Simulation summary

r²SCAN run on rock-salt HfN, neutral V_Hf center, 32-atom cell, N-rich (remark: doubtful: it includes the strain energy of another functional's geometry) finished: energy of formation = -2.18 eV
PBEsol run on stishovite (SiO₂), neutral Oᵢ center, 24-atom cell, O-rich finished: energy of formation = 5.29 eV
PBE run on Cs₂SnI₆ double perovskite, neutral Csᵢ center, 36-atom cell, from the pure elements finished: energy of formation = -1.81 eV
rSCAN run on KLiTe (potassium lithium telluride) in P4/nmm, No. 129, neutral V_Te center, under +1.5% of biaxial strain in the (001) plane, 24-atom cell, from the pure elements (remark: doubtful: it includes the strain energy of another functional's geometry) finished: energy of formation = 4.52 eV
r²SCAN run on Pb₅S₂Se₃ in C2/m, No. 12, neutral V_S center, 30-atom cell, from the pure elements (remark: doubtful) finished: energy of formation = 2.30 eV
PET-OMat-S+D3(BJ) (machine-learned potential) run on TiSiC2 in P3m1, neutral C vacancy (next to 1 Si and 3 Ti), 36-atom cell, from the pure elements finished: energy of formation = 0.22 eV
LDA run on InGa₆AlN₈ (indium gallium aluminum nitride) in Pm, No. 6, neutral Inᵢ center, 32-atom cell, from the pure elements (remark: doubtful: it includes the strain energy of another functional's geometry) finished: energy of formation = 8.93 eV
LDA run on Mg₃Zn₂O₅ (magnesium zinc oxide) in R3̄m, No. 166, neutral Zn_Mg center (site 1 of 2), 40-atom cell, from the pure elements (remark: doubtful: it includes the strain energy of another functional's geometry) finished: energy of formation = 2.74 eV
PBE run on Ge₃Sn in P3m1, No. 156, neutral Snᵢ center, 32-atom cell, Ge-rich finished: energy of formation = 0.71 eV
r²SCAN run on Hf₄N₃ (hafnium nitride) in I4/mmm, No. 139, neutral V_N center (site 1 of 2), 35-atom cell, Hf-rich finished: energy of formation = -0.27 eV
PET-OMat-S (machine-learned potential) run on Al2Cu in P-3m1, neutral Cu vacancy, 27-atom cell, Al-rich finished: energy of formation = 0.55 eV
PET-OMat-S (machine-learned potential) run on PtNiSi₂ (platinum nickel silicide) in Pmc2₁, No. 26, neutral Pt_Ni center, 32-atom cell, from the pure elements finished: energy of formation = -0.29 eV